DFT results

Compound & Symmetry & System & Theory & Result \\
\hline
HfZr$_{2}$SSe$_{3}$Te$_{2}$ & No. 8 & - & v2-sregTM & mean density of states in a window of roughly ±0.4 eV centred on E$_{F}$ 0.150 states/eV per atom \\
Ba$_{2}$AuCu & No. 38 & (010) surface plane, 9.1 Å film & HSE03 & calculated energy gap 0.00 eV \\
RhPt & No. 129 & (001) surface plane, 7.7 Å film & r²SCAN+SOC & vacuum work function 5.52 eV \\
CsCl-type PdAl & - & $\mathrm{Cd_{Pd}}$, 1 in 16 & HSE06 & mean density of states in a window of roughly ±0.4 eV centred on E$_{F}$ 0.268 states/eV per atom \\